LaZn2GaGe in Imm2, (010)-oriented surface, 8.6 Å thick by DFT-PBEsol (remark: doubtful) => N(E) within ~0.2 eV of EF 0.506 states/eV per atom
Fe4Pt4Ni in I4/mmm, (100)-oriented surface, 4.0 Å thick by DFT-HSE06 => N(E) within ~0.2 eV of EF 0.335 states/eV per atom, largest on-site spin moment 3.424 μB
V in Im-3m, (111) surface, 16.2 Å film by WC => N(E) within ~0.2 eV of EF 1.675 states/eV per atom
Ca2Zn3In in Cm, (010)-oriented surface, 9.1 Å thick by r2SCAN+D3(BJ)-ATM => N(E) within ~0.2 eV of EF 0.591 states/eV per atom
Pd3AuSn6 in R-3m by DFT-PBEsol => N(E) within ~0.2 eV of EF 0.340 states/eV per atom
AgZn4 in C2/m, (001)-oriented surface, 11.6 Å thick by DFT-r2SCAN => N(E) within ~0.2 eV of EF 0.251 states/eV per atom
Ag8In in I4/mmm, (100) surface, 13.0 Å film by HSEsol => N(E) within ~0.2 eV of EF 0.255 states/eV per atom
Ti4Al5 in I4/mmm by DFT-HSE06 => N(E) within ~0.2 eV of EF 0.562 states/eV per atom
YZrAs in I4/mmm, (100)-oriented surface, 8.1 Å thick by DFT-PBEsol => N(E) within ~0.2 eV of EF 1.054 states/eV per atom
Ru3CuAl6 in Amm2, (010)-oriented surface, 8.7 Å thick by DFT (LDA) => N(E) within ~0.2 eV of EF 0.426 states/eV per atom
Hf2Ta3 in C2/m, (001)-oriented surface, 14.5 Å thick by LDA (VWN) => N(E) within ~0.2 eV of EF 1.243 states/eV per atom
V4N3, (100) film, about 8 Å thick, with Nb for the outermost V by DFT-PBEsol => N(E) within ~0.2 eV of EF 0.689 states/eV per atom
Nb2WSi2 in P4/mbm by DFT-r2SCAN => N(E) within ~0.2 eV of EF 0.518 states/eV per atom
WPt5 in R32, (10-10)-oriented surface, 8.3 Å thick by DFT-PBEsol => N(E) within ~0.2 eV of EF 0.856 states/eV per atom
Ca7Pd2Au2 in Imm2, (010)-oriented surface, 7.6 Å thick by DFT-HSE06 => N(E) within ~0.2 eV of EF 0.609 states/eV per atom
Hf5CN4 in I4/mmm, (110)-oriented surface, 9.0 Å thick by DFT-PBEsol => N(E) within ~0.2 eV of EF 0.289 states/eV per atom
Ti3InAl2 in P4/mmm, (110)-oriented surface, 6.1 Å thick by DFT-PBEsol => N(E) within ~0.2 eV of EF 1.309 states/eV per atom
YCo2P2 in P4/nmm, (100)-oriented surface, 7.7 Å thick by DFT-PBEsol => N(E) within ~0.2 eV of EF 0.651 states/eV per atom
Y3FeAg in P21/m, (010)-oriented surface, 5.7 Å thick by vdW-DF2 => N(E) within ~0.2 eV of EF 0.923 states/eV per atom
Ba2Zn2SiSn in P-6m2 by DFT (LDA) => N(E) within ~0.2 eV of EF 0.283 states/eV per atom
La2PtCuGe4 in Amm2 by N12 => N(E) within ~0.2 eV of EF 0.401 states/eV per atom
Mg3Rh2Zn4 in C2/m by r2SCAN+SOC => N(E) within ~0.2 eV of EF 0.320 states/eV per atom
MgNi2P2 in I4/mmm by DFT-PBEsol => N(E) within ~0.2 eV of EF 0.414 states/eV per atom, arithmetic mean of the Voigt and Reuss shear moduli 44.27 GPa, Young's modulus (Voigt–Reuss–Hill average) 120.7 GPa, single-crystal elastic constant C11 226.8 GPa, single-crystal elastic constant C12 77.14 GPa, single-crystal elastic constant C13 116.6 GPa
Sc3AsS2 in P-3m1 by DFT-HSE06 => N(E) within ~0.2 eV of EF 0.352 states/eV per atom